[ωB97X-D3(BJ)] gaseous c-C4H2F4, name: 3,3,4,4-tetrafluorocyclobutene: Hirshfeld charge on each CH group = 0.04 e, Hirshfeld charge on each C atom that bears no H = 0.12 e, Hirshfeld charge on each F atom = -0.08 e